r2SCAN+rVV10 predicts that WF6 adsorbed on Si0.5Ge0.5(100)-(2×1), with one H on each dimer atom (coverage 0.82 per nm², intact) (remark: the gap nearly closes, so it's sensitive to the cell and method; one random arrangement of the alloy) has a smallest interatomic distance between non-bonded adsorbate F and surface Ge atoms of 3.29 angstrom and a largest change in tungsten-fluorine bond length on adsorption of 0.013 angstrom.